DFT results

When Li6CuSi2 (lithium copper silicide) (#156) is calculated with DFT-PBE, the formation energy is -0.23 eV atom⁻¹.
We ran DFT-PBE on marcasite-type OsAs2 and found that its formation energy is -0.21 eV atom⁻¹.
We ran DFT-r2SCAN on Pd2Ta4O13 (P-1) and found that its formation energy is -2.25 eV atom⁻¹.
We ran r²SCAN+D4 on GeAs (C2) and found that its formation energy is 0.06 eV atom⁻¹.
We ran DFT-r2SCAN on Cl6O4F8 (#2) and found that its formation energy is -0.41 eV atom⁻¹.
When Li5BC2 (#12) is calculated with DFT-r2SCAN, the formation energy is -0.09 eV atom⁻¹.
When Ga2S3 (P6122) is calculated with HSEsol, the formation energy is -0.77 eV atom⁻¹. Experiment gives Ga2S3 (Cc) a formation enthalpy of -122.8 kcal/mol (298 K).
We ran r²SCAN+rVV10 on CsNb6I11 (cesium niobium iodide) (#182) and found that its formation energy is -0.72 eV atom⁻¹.
We ran r²SCAN+U on Li2NiAlO4 (lithium nickel aluminum oxide) (#13) and found that its formation energy is -2.27 eV atom⁻¹.
We ran DFT-PBE on IrB (iridium boride) (#109) and found that its formation energy is -0.20 eV atom⁻¹.
We ran r²SCAN+U on MnSiF6 (#148) and found that its formation energy is -3.29 eV atom⁻¹.
We ran DFT-r2SCAN on Ti2W3C5 (P-6m2) (no spin) and found that its formation energy is -0.52 eV atom⁻¹.
We ran DFT-PBE on LaH2 (Pnma) and found that its formation energy is -0.49 eV atom⁻¹. Experiment gives LaH2 (Fm-3m) a formation enthalpy of -48.3 kcal/mol (298 K).
When Tl2BaCu2Se5 (thallium barium copper selenide) (#17) is calculated with HSEsol, the formation energy is -0.69 eV atom⁻¹.
When LuNi2Si2 (I4/mmm) is calculated with DFT-r2SCAN, the formation energy is -0.84 eV atom⁻¹.
When Bi2I3Cl3 (#43) is calculated with r²SCAN+rVV10, the formation energy is -0.84 eV atom⁻¹.